Simulation summary

According to PBEsol, TaAl in P2₁/m, monoclinic has a polycrystalline shear wave velocity of 2.430 km s⁻¹ and a θD from elastic constants of 319.4 K.

At the PBEsol level, MgAs₂O₄ in C2/m, monoclinic shows a polycrystalline shear wave velocity of 2.637 km s⁻¹ and a θD from elastic constants of 355.9 K.